Simulation summary

| formula | system | functional | remark | result |
|---|---|---|---|---|
| low-density non-crystalline InGaZnO$_4$ (mass density 5.24 g/cm³) | Ga atom (neighbours O at 1.79, 1.82 and 1.82 Å; nearest metal Ga at 3.27 Å; 1.83 Å from the defect) at an O vacancy (charge +1; the missing O was bonded to 2 Ga and 1 Zn; nearest metals Ga at 1.7 Å, Ga at 1.8 Å, Zn at 3.3 Å, Ga at 3.9 Å and In at 3.9 Å) | LAK on r²SCAN geometries | not checked against measurements; a learned potential made the glass; the isotropic part lacks core polarization; this form is never the stable one in HSE06 | Ga-69 isotropic HFCC 291 MHz; smallest-magnitude principal value of the ⁶⁹Ga hyperfine tensor 262 MHz; ⁶⁹Ga hyperfine principal value (intermediate in magnitude) 263 MHz; ⁶⁹Ga hyperfine principal value (largest in magnitude) 347 MHz |
| SiO$_2$(101) (α-cristobalite, single SiOH: 4.9 nm⁻²) | N atom (in C8H19N2OW; bonded to C and W; one of 2 alike) of the adsorbed product of the step O-W(NtBu)2(NMe2)* + H2O → O-W(NtBu)2(OH)* + HNMe2 (earlier: W(NtBu)2(NMe2)2 binds at O-H and loses NMe2 as HNMe2), surface coverage 0.61 nm⁻² | r²SCAN ΔSCF on r²SCAN+rVV10 geometries | its lab check passed, but had no case like this; the product may have lower forms | binding energy E$_b$ of the nitrogen 1s level with respect to the vacuum level of the surface without adsorbates (calibrated to one measured line) 402.67 eV |
| Sb substituting for one Ir atom in the outermost plane of stepped Ir(211) | - | r²SCAN+rVV10 on rescaled rev-vdW-DF2 geometries | the same calculation in rev-vdW-DF2 missed its lab check on pure metals | reaction energy of Sb-for-Ir substitution by SbH$_3$ gas, with 3/2 H$_2$(g) and solid Ir as by-products -3.93 eV; segregation energy E$_{seg}$ with respect to the same type of site at a depth of 4.6 Å (negative if this site is favoured) -3.87 eV |
| WCp2H2 adsorbed on hydroxylated α-Al2O3(0001), with 15.3 bridging OH per nm² | non-dissociative adsorption, θ = 0.73 nm⁻² | HSE06-D3//r²SCAN+rVV10 | not checked against measurements | binding energy to the surface (negative if bound) -1.14 eV |